| crystal | symmetry | functional | result |
|---|---|---|---|
| BaMgCu₂ | P6₃/mmc, No. 194 | DFT (r2SCAN) | Vzz at the Ba nucleus -8.97 ×10²¹ V/m²; electric field gradient asymmetry η at the barium nucleus 0.00; abs(CQ) for Ba 51.2 MHz; highest-frequency Ba NQR line 25.6 MHz; Vzz at the Mg nucleus 2.85 ×10²¹ V/m²; electric field gradient asymmetry η at the magnesium nucleus 0.00 |
| LaMg₇ | P-6m2, No. 187 | DFT (r2SCAN) | Vzz at the La nucleus 3.63 ×10²¹ V/m²; electric field gradient asymmetry η at the lanthanum nucleus 0.00; abs(CQ) for La 18.1 MHz; highest-frequency La NQR line 3.87 MHz |
| Y5ScMg4 | P4/mmm | DFT (r2SCAN) | Vzz at the Sc nucleus 1.00 ×10²¹ V/m²; electric field gradient asymmetry η at the scandium nucleus 0.00; abs(CQ) for Sc 5.34 MHz; highest-frequency Sc NQR line 1.14 MHz |
| Rb2KWF6 | Fm-3m | r2SCAN+U | Vzz at the Rb nucleus 0.00 ×10²¹ V/m²; Vzz at the K nucleus 0.00 ×10²¹ V/m²; Vzz at the W nucleus 0.00 ×10²¹ V/m²; Vzz at the F nucleus 6.46 ×10²¹ V/m²; electric field gradient asymmetry η at the fluorine nucleus 0.00 |
| Tb2NiAs2 | P63/mmc | DFT (r2SCAN) | Vzz at the Ni nucleus 3.72 ×10²¹ V/m²; electric field gradient asymmetry η at the nickel nucleus 0.00; abs(CQ) for Ni 14.6 MHz; highest-frequency Ni NQR line 7.30 MHz |
| K₃NaSn₃Se₈ | P4/nbm, No. 125 | r2SCAN+rVV10 | Vzz at the Na nucleus -0.44 ×10²¹ V/m²; electric field gradient asymmetry η at the sodium nucleus 0.00; abs(CQ) for Na 1.11 MHz; highest-frequency Na NQR line 0.555 MHz |
| BaCoRuP₂ | I-4m2, No. 119 | DFT (r2SCAN) | Vzz at the Ba nucleus -11.3 ×10²¹ V/m²; electric field gradient asymmetry η at the barium nucleus 0.00; abs(CQ) for Ba 64.7 MHz; highest-frequency Ba NQR line 32.3 MHz; Vzz at the Co nucleus -1.55 ×10²¹ V/m²; electric field gradient asymmetry η at the cobalt nucleus 0.00 |
| TlMnAlF₆ | Imma, No. 74 | r2SCAN+U | Vzz at the Al nucleus 1.29 ×10²¹ V/m²; electric field gradient asymmetry η at the aluminum nucleus 0.01; abs(CQ) for Al 4.57 MHz; highest-frequency Al NQR line 1.37 MHz |